{"compound": "Pb₂TiSrO₆", "space_group": "F4̄3m, cubic", "method": "DFT (LDA)", "remark": "doubtful: it includes the strain energy of another functional's geometry", "energy of formation [eV/atom]": -2.3}
{"compound": "Heusler AlPd₂Ti", "method": "PET-OMat-S (machine-learned potential)", "energy of formation [eV/atom]": -0.8}
{"compound": "Rh₂MnTi", "space_group": "P4/mmm, tetragonal", "method": "DFT (LDA)", "remark": "not the ground state; doubtful: it relaxed to a cell whose proportions differ from the given one's by over 8%", "energy of formation [eV/atom]": -0.4}
{"compound": "NiMnFe₂", "space_group": "Fm3̄m, cubic", "method": "MS-PBEl", "energy of formation [eV/atom]": 0.1}
{"compound": "Tl₂AuTi", "space_group": "P4/mmm, tetragonal", "method": "DFT (r2SCAN)", "density [g/cm³]": 13.21, "mean distance to the nearest neighbour [Å]": 3.044, "lattice constant a [Å]": 4.444, "lattice constant c [Å]": 4.159, "mean distance from the Tl site to its 12 nearest neighbours [Å]": 3.077}
{"compound": "AlZnBa₂", "space_group": "Imm2, orthorhombic", "system": "(100) biaxial strain, ε = -0.75%", "method": "r2SCAN+SOC", "remark": "doubtful: the k-mesh, or the interpolation on it, may be too coarse", "density of states within about 0.2 eV of the Fermi level [states/eV per atom]": 0.735, "mean Fermi velocity [10⁵ m/s]": 3.819}
{"compound": "CrSCl", "space_group": "Pmmn", "system": "+0.5% biaxial strain in the (001) plane", "method": "rev-vdW-DF2", "volume [Å³/atom]": 20}
{"compound": "CaTiF₆ (calcium hexafluorotitanate)", "space_group": "R3̄m, rhombohedral", "method": "hybrid DFT (HSE06)", "volume [Å³/atom]": 12}
{"compound": "ordered GaAs₀.₂Sb₀.₈", "space_group": "I4̄, tetragonal", "system": "in the In₅AsSb₄ lattice", "method": "DFT (r2SCAN)", "elastic constant C44 [GPa]": 27.72, "Poisson's ratio (Hill average)": 0.021, "longitudinal speed of sound in a polycrystal [km/s]": 3.390, "transverse speed of sound in a polycrystal [km/s]": 2.371, "elastic Debye temperature [K]": 237.1}
{"compound": "MnNi2", "space_group": "Immm", "method": "RPA@PBEsol", "remark": "not the ground state; doubtful: it includes the strain energy of another functional's geometry", "energy of formation [eV/atom]": 0.0}
{"compound": "Nb3V5Ag", "space_group": "Imm2", "method": "PET-OMat-S (machine-learned potential)", "energy of formation [eV/atom]": 0.1}
{"compound": "MgNb2B6", "space_group": "P6/mmm", "method": "HSE03", "computed band gap [eV]": 0.0}